Computed values

LAK on r2SCAN geometries gives an O atom (bonded to 3 In and 1 Ga; 2.84 Å from the defect) at an O vacancy (charge +2; the missing O was bonded to 1 In, 1 Ga and 1 Zn; nearest metals Ga at 2.2 Å, In at 2.3 Å, Zn at 2.3 Å, Zn at 2.7 Å and Zn at 3.2 Å) in amorphous InGaZnO4 (cooled at 3 K/ps) (remark: such values missed their lab check; a learned potential made the glass) a ¹⁷O quadrupolar coupling constant C_Q of -2.33 MHz.